Computed values

crystal & symmetry & system & functional & calculated minimum direct band gap [eV] & measured \\
\hline
α-CsCl & Pm$\bar{3}$m & at 1.5 GPa & HSE06@PBE & 6.542 & CsCl (Pm-3m) at ambient pressure: band gap = 8.3 eV \\